DFT results

1. GdNi4Ga2Al (R-3m): PBEsol density ρ 8.223 g/cc, average distance from each atom to its closest neighbor 2.436 Å, lattice parameter along the a axis 4.017 Å, c-axis length 24.20 Å, Gd-site bond length averaged over the 14 nearest neighbours 3.079 Å
2. Ag3BiSe4 (P-43m): SG4 V/N 27.3 Å^3/atom